Simulation summary

## polar orthorhombic (Pca21) HfO2 with Ca on 6.25% of the cation sites and compensating vacancies on 3.12% of the O sites, (111) film at 0% biaxial strain, one quasi-random Hf30Ca2O62 cell
r²SCAN+rVV10 results
average bond length of Ca: 2.303 Å